Calculated properties

- Cu2CdGeSeS3 in P1: PET-OMat-S (machine-learned potential) formation energy -0.38 eV/atom
- tetragonal SrPbSSe in P4/mmm, No. 123: vdW-DF formation energy -1.58 eV/atom
- La6GaFeO2 in Fm-3m: LDA+U (remark: not the ground state; doubtful: the cell and its end members may not have kept one structure) energy of mixing from La3GaO and La3FeO in the Pm-3m structure 20.35 meV/atom
- AuInSn in F-43m: LDA (VWN) calculated band gap 0.00 eV
- monoclinic RbAgAsCl6 in C2, No. 5: r²SCAN density 2.837 g/cm³, mean distance to the nearest neighbour 2.496 Å, lattice constant a 7.070 Å, lattice constant b 11.43 Å, β of the conventional cell 94.52 °
- monoclinic Cu2MgSiSeTe3 in Cm, No. 8: SevenNet-l3i5 (machine-learned potential) formation energy -0.33 eV/atom
- SnBi3 in Pmm2: LDA volume 31.3 Å³/atom
- tetragonal Al4AsS3 in I4/mmm, No. 139, [001] axis strained by +3.6%, remaining dimensions unchanged: r²SCAN mean distance to the nearest neighbour 2.588 Å, shortest distance from S to its first shell of neighbours 2.588 Å, longest distance from S to its first shell of neighbours 2.707 Å
- W3MoS3Se5 in P3m1, -2% biaxial strain in the (0001) plane: rVV10 energy relative to the unstrained cell 11.99 meV/atom, mean in-plane stress, positive in tension -4.889 GPa
- tetragonal La3AlO in P4/mmm, No. 123: SCAN+rVV10 formation energy -1.38 eV/atom
- cubic YNiSb in F-43m, No. 216: HSE calculated smallest direct gap 1.633 eV
- monoclinic InAl6Sb3As4 in C2/m, No. 12: SOGGA formation energy -0.08 eV/atom
- Ti3Nb3Pt2 in Pmm2: HSE formation energy -0.66 eV/atom
- tetragonal SrAg2S2 in I4/mmm, No. 139: PET-OMAD-S+D3(BJ) (machine-learned potential) elastic constant C44 18.73 GPa, Poisson's ratio (Hill average) 0.335
- cubic W2ZnO4 in Fd-3m, No. 227, (111) in-plane biaxial strain of -2.25%, no out-of-plane cell relaxation: rev-vdW-DF2 density of states within about 0.4 eV of the Fermi level 0.369 states/eV per atom
- rhombohedral GePTe3 in R-3, No. 148, under biaxial strain of +1.5% in the (0001) plane: PET-OMAD-S+D3(BJ) (machine-learned potential) (remark: without LO-TO splitting) highest zone-center phonon 283 cm-1
- Ba2CN2I2 in C2/m: HSE calculated band gap 4.72 eV
- orthorhombic AtCl3 in Cmc21, No. 36, applied [100]–[001] shear of +1.8%: r2SCAN+D3(BJ) lowest optical phonon at the zone centre (negative if imaginary) 28.17 cm⁻¹
- Mg2GaSi in Amm2, -2.25% uniaxial strain along [100]: r²SCAN longest distance from Ga to its first shell of neighbours 2.933 Å, mean transverse strain 0.423 %
- orthorhombic Al2B3N5 in Imm2, No. 44, under biaxial strain of +1% in the (001) plane: B1WC calculated band gap 4.40 eV
- tetragonal BaNiSnGe2 in I4mm, No. 107: AM05 density of states within about 0.2 eV of the Fermi level 0.390 states/eV per atom
- trigonal ordered Sn0.25Si0.75 in P3m1, No. 156, [0001] axis strained uniaxially by -1%: MS2 energy relative to the unstrained cell 1.326 meV/atom, uniaxial stress, positive in tension -1.808 GPa
- trigonal Ti2V in P-3m1, No. 164: GGA-PBEsol elastic constant C13 99.52 GPa, elastic constant C33 203.6 GPa, elastic constant C44 27.10 GPa, Drude plasma energy (mean over directions) 4.974 eV, Drude plasma energy (in the basal plane) 4.744 eV, Drude plasma energy (along c) 5.405 eV
- trigonal SnTaAsO6 in P312, No. 149: HISS lowest optical phonon at the zone centre (negative if imaginary) -234.6 cm⁻¹
- tetragonal SrCaLa2Rh in P4/mmm, No. 123: MACE-MPA-0 (machine-learned potential) formation energy -0.30 eV/atom
- tetragonal Rb2MgGeTe4 in I-42m, No. 121, under biaxial strain of +0.8% in the (100) plane: GGA-PBEsol volume 34.3 Å³/atom
- monoclinic Mg6SSe2Te3 in Pm, No. 6: MACE-MPA-0 (machine-learned potential) formation energy -1.09 eV/atom
- hexagonal LaLuO3 in P-6m2, No. 187: r²SCAN (remark: without LO-TO splitting) highest zone-center phonon 633 cm-1
- tetragonal NiAl5 in I4/mcm, No. 140: GGA-PBEsol formation energy -0.25 eV/atom
- tetragonal Ti2CuGe in P4/mmm, No. 123: N12 formation energy -0.44 eV/atom
- tetragonal ScAgPdIn in I-4m2, No. 119, using the ScIrPdIn cell parameters: HSE (remark: without LO-TO splitting) highest zone-center phonon 254 cm-1
- cubic Cu2O in Pn-3m, No. 224, applied [110]–[001] shear of +3%: LDA (remark: without LO-TO splitting) highest zone-center phonon 701 cm-1 [experiment: unstrained Cu2O (Pn-3m): highest zone-centre phonon = 79 meV, or 637 cm⁻¹ (Γ4- (Γ15-) mode)]